When a Co substitutional on Ru in monoclinic RuAgO$_4$ in C2/c, No. 15 (on 1 of 4 sublattice sites) is calculated with PBEsol, the mean density of states in a window of roughly ±0.4 eV centred on E$_F$ is 0.444 states/eV per atom.

We ran PBEsol on V3WCr in C2/m and found that its volume per atom is 13 Å^3/atom.

When the neutral Nb self-interstitial in trigonal ordered Ta$_{0.5}$Nb$_{0.5}$C in P31m, No. 157 (pure-element reservoirs, 36-atom supercell) is calculated with rMS-RPBEl (remark: doubtful: it includes the strain energy of another functional's geometry), the ΔE$_f$ is 0.3 eV.

When a neutral O interstitial in Na2AgSbCl6 in R3 (40-atom cell, from the pure elements) is calculated with optB88-vdW (remark: doubtful: it includes the strain energy of another functional's geometry), the ΔE$_f$ is 0.5 eV.